With HISS+SOC, we obtain for the (010) face of ordered GaP0.2As0.6Sb0.2 in #8 (thickness t = 8.1 Å) a calculated bandgap energy of 1.73 eV.
With r2SCAN+D3(BJ), we obtain for a 2D form of LaHCl2 in #160 (1-layer-thick film) a calculated bandgap energy of 4.73 eV.